Task: estimate the DFT-r2SCAN result for Lu2NiSn6 (Cmmm).
Answer: energy of formation -0.39 eV/atom

Q: What does r2SCAN+U give for Ni2W3O8 (P6_3mc)?
A: The energy of formation is -1.70 eV/atom.

Task: estimate the r2SCAN+rVV10 result for Nb3MoTe6OF23 (P1).
Answer: energy of formation -2.57 eV/atom

Q: What does DFT-r2SCAN give for TiTaAuB (Cmcm)?
A: The energy of formation is -0.64 eV/atom.

Q: What does DFT-r2SCAN give for Zr4Co7Sn4 (I-42m)?
A: The energy of formation is -0.39 eV/atom.

Task: estimate the r2SCAN+rVV10 result for Li2GeSe3 (P2_1/c).
Answer: energy of formation -0.86 eV/atom

Task: estimate the DFT-HSE06 result for orthorhombic Ba2TiO4 (Pnma).
Answer: energy of formation -3.11 eV/atom
Experiment gives Ba2TiO4 (monoclinic, P21/c) a formation enthalpy of -2233.4 kJ/mol (298 K).

Q: What does DFT-r2SCAN give for IrSnGe (C2/m)?
A: The energy of formation is -0.22 eV/atom.

Task: estimate the r2SCAN+rVV10 result for CsSi3P3 (C2/m).
Answer: energy of formation -0.39 eV/atom

Q: What does r2SCAN+rVV10 give for RbAgZrSeS2 (Cmcm)?
A: The energy of formation is -1.31 eV/atom.

Q: What does DFT-r2SCAN give for Ti8Re2Os7Si2 (I4/mmm)?
A: The energy of formation is -0.76 eV/atom.

Task: estimate the DFT-r2SCAN result for In2GaAlAs4 (I-4).
Answer: energy of formation -0.46 eV/atom